Calculated properties

1. AuGaTe₂ in P1, Si substitutional on Ga (SiGa) (next to 1 Au and 4 Te), 1 in 8: PET-MAD-S 1.6+D3(BJ) (machine-learned potential) substitutional energy 1.21 eV
2. AcLaTl₂Te₄ in P2/m: r2SCAN elastic-constant Debye temperature T_D 151.7 K
3. SnHgS₂ in P1̄, (110) surface plane, 9.2 Å film: LDA mean density of states in a window of roughly ±0.2 eV centred on E_F 0.182 states/eV per atom
4. MgYCuP₂ in P3m1, (112̄0) surface plane, 4.0 Å film: HSE06 electron affinity 2.64 eV